Calculations on RuO4 adsorbed on a full inhibitor layer of butylphosphonic acid (bound by BuPO3H2 + OH* → PC4H10O3* + H2O; 0.7 per nm²) on SiOCH model surface of methylated a-SiO2 (2.8 Si-CH3/nm², 1.4 OH/nm²) (1.45 nm² supercell) with HSE06-D3(BJ)//r2SCAN+rVV10 (remark: not checked against measurements; one patch of a glass that a learned potential made; the slab may have a lower form) yield a molecular adsorption energy (negative if bound) of -0.48 eV.